Computed values

Fe2Co in #164, +1.5% (0001) biaxial strain / r²SCAN+rVV10 / magnetic moment per atom: 2.43 μ_B/atom
Ti2Au in #139 / DFT (LDA) / minimum optical phonon frequency ω_min at the Γ point (imaginary modes negative): 129.6 cm-1